With HSE06 on r2SCAN+rVV10 geometries, we obtain for an unsupported (001) nanosheet comprising 6 cationic layers of orthorhombic Pca21-Hf0.5Zr0.5O2 (polar c axis, alternating Hf and Zr planes, 1 O per 26 Å² cell on each surface replaced by 2 Cl apiece, surfaces labeled by the as-cut polarization) (remark: not checked against measurements; the film left that phase as it relaxed, and what it became depends on the search; the k-mesh can miss a band edge) an IE (positive polar face) of 8.19 eV, an E_vac − E_VBM at the negative polar surface of 8.26 eV, an electron affinity of the positive polar surface of 3.93 eV, a χ (P⁻ surface) of 3.99 eV and a calculated band-gap energy (counting any surface states) of 4.3 eV.
Calculations on an unsupported (010) nanosheet comprising 6 cationic layers of orthorhombic Pca21-ZrO2 (polar along c, each face carrying 1 × 2 F in place of 1 O per 27 Å²) with HSE06 on r2SCAN+rVV10 geometries (remark: this method missed its lab check; the k-mesh can miss a band edge) yield an average bulk-referenced IP of the two surfaces of 9.70 eV.
With r2SCAN+rVV10, we obtain for a free-standing (101) film of 4 cation layers cut from polar orthorhombic (Pca21) HfO2 (polar axis c, 1×2 cell, with 1 × (O²⁻ added on the positive face and O²⁻ taken off on the negative face) per 73 Å² cell) (remark: not checked against measurements; it may have no barrier to the lower form; only metastable; the k-mesh can miss a band edge) an IE (positive polar face) of 6.17 eV, an E_vac − E_VBM at the negative polar surface of 6.19 eV, an electron affinity of the positive polar surface of 2.85 eV, a χ (P⁻ surface) of 2.87 eV and a calculated band-gap energy (counting any surface states) of 3.3 eV.